Calculated properties

AsSbSr3 (space group Pm-3m, cubic), P = 0.5 GPa; PBEsol+D3(BJ); volume: 36.2 Å³/atom